crystal & space group & case & functional & remark & result & observed \\
\hline
In$_6$WO$_{12}$ & R$\bar{3}$ & (0001) plane strained biaxially by +1.5% & r2SCAN & - & a-axis lattice constant 9.661 Å; lattice constant c 8.837 Å; density 7.426 g/cm³; mean nearest-neighbour (NN) spacing 2.035 Å; shortest center-to-vertex distance in the W coordination polyhedron 1.930 Å; first-shell W bond distance (max.) 1.930 Å & unstrained In6WO12 (rhombohedral, R-3): a = 9.48, c = 8.941 Å (powder, X-ray diffraction) \\
KNa$_2$TlBrCl$_3$ & Pm & (001) plane strained biaxially by -3% & HSE06 & - & a-axis lattice constant 7.213 Å; b 4.168 Å; lattice constant c 7.771 Å; density 3.553 g/cm³; mean nearest-neighbour (NN) spacing 2.929 Å; shortest center-to-vertex distance in the Br coordination polyhedron 2.958 Å & - \\
MnCuZn$_6$ & P4/mmm & - & r2SCAN & - & a-axis lattice constant 3.961 Å; lattice constant c 6.894 Å; density 7.843 g/cm³; mean nearest-neighbour (NN) spacing 2.609 Å; shortest center-to-vertex distance in the Zn coordination polyhedron 2.592 Å; first-shell Zn bond distance (max.) 2.801 Å & - \\
VMo$_3$Cu$_4$Al$_4$ & I4mm & - & r2SCAN & - & a-axis lattice constant 4.432 Å; lattice constant c 16.94 Å; density 6.994 g/cm³; mean nearest-neighbour (NN) spacing 2.552 Å; shortest center-to-vertex distance in the V coordination polyhedron 2.539 Å; first-shell V bond distance (max.) 3.134 Å & - \\
wolframite-type ScNbO4 & P2/c & -2% uniaxial strain along [001] & r2SCAN & - & a-axis lattice constant 4.866 Å; b 5.706 Å; lattice constant c 4.991 Å; density 4.838 g/cm³; mean nearest-neighbour (NN) spacing 1.937 Å; shortest center-to-vertex distance in the O coordination polyhedron 1.880 Å & - \\
AuGaO$_2$ & R$\bar{3}$m & at 20 GPa & HSE06 & - & a-axis lattice constant 2.898 Å; lattice constant c 18.08 Å; density 11.31 g/cm³; mean nearest-neighbour (NN) spacing 1.963 Å; shortest center-to-vertex distance in the O coordination polyhedron 1.942 Å; first-shell O bond distance (max.) 2.028 Å & - \\
Ge$_2$SiC & Pmm2 & (001) plane strained biaxially by -1.5% & r2SCAN & doubtful: the k-mesh, or the interpolation on it, may be too coarse & a-axis lattice constant 3.150 Å; b 3.710 Å; lattice constant c 5.347 Å; density 4.926 g/cm³; mean nearest-neighbour (NN) spacing 2.053 Å; shortest center-to-vertex distance in the Si coordination polyhedron 1.888 Å & - \\
AgCN & R3m & - & HSE06+D3 & - & a-axis lattice constant 6.326 Å; lattice constant c 5.237 Å; density 3.674 g/cm³; mean nearest-neighbour (NN) spacing 1.447 Å & a = 6.01, c = 5.27 Å (R3m), density = 3.95 g/cm³ (given as specific gravity) \\
CuPt-ordered InAlP$_2$ & R3m & +1% axial strain in the [0001] direction & r2SCAN & - & a-axis lattice constant 4.009 Å; lattice constant c 19.92 Å; density 3.660 g/cm³; mean nearest-neighbour (NN) spacing 2.417 Å; shortest center-to-vertex distance in the In coordination polyhedron 2.510 Å; first-shell In bond distance (max.) 2.571 Å & - \\
Ba$_4$SrO$_5$ & I4/m & - & r2SCAN & - & a-axis lattice constant 8.649 Å; lattice constant c 5.472 Å; density 5.817 g/cm³; mean nearest-neighbour (NN) spacing 2.664 Å & - \\
LaPtGe$_3$ & I4mm & +3% axial strain in the [001] direction & r2SCAN & - & a-axis lattice constant 4.498 Å; lattice constant c 10.15 Å; density 8.923 g/cm³; mean nearest-neighbour (NN) spacing 2.653 Å; shortest center-to-vertex distance in the Ge coordination polyhedron 2.490 Å; first-shell Ge bond distance (max.) 2.698 Å & - \\
Sn$_2$S$_3$Se & P$\bar{1}$ & - & r2SCAN+D3(BJ) & - & a-axis lattice constant 6.489 Å; b 7.398 Å; lattice constant c 7.399 Å; density 4.723 g/cm³; mean nearest-neighbour (NN) spacing 2.591 Å; mean Se–neighbor distance (3 nearest neighbors) 2.684 Å & - \\
SrPdP & P6$_3$/mmc & - & r2SCAN & - & a-axis lattice constant 4.134 Å; lattice constant c 8.936 Å; density 5.652 g/cm³; mean nearest-neighbour (NN) spacing 2.681 Å & - \\
GaPSiS & P3m1 & - & r2SCAN+D3(BJ) & - & a-axis lattice constant 3.549 Å; lattice constant c 7.712 Å; density 3.175 g/cm³; mean nearest-neighbour (NN) spacing 2.292 Å & - \\
Mg$_3$CdTeS$_3$ & R3m & -0.5% axial strain in the [11$\bar{2}$0] direction & r2SCAN & - & a-axis lattice constant 8.373 Å; lattice constant c 10.19 Å; density 3.305 g/cm³; mean nearest-neighbour (NN) spacing 2.521 Å; shortest center-to-vertex distance in the Mg coordination polyhedron 2.478 Å; first-shell Mg bond distance (max.) 2.715 Å & - \\
WPt$_5$ & P$\bar{6}$2m & at 6 GPa & r2SCAN & - & a-axis lattice constant 4.783 Å; lattice constant c 4.532 Å; density 21.44 g/cm³; mean nearest-neighbour (NN) spacing 2.738 Å; shortest center-to-vertex distance in the Pt coordination polyhedron 2.716 Å; first-shell Pt bond distance (max.) 2.785 Å & - \\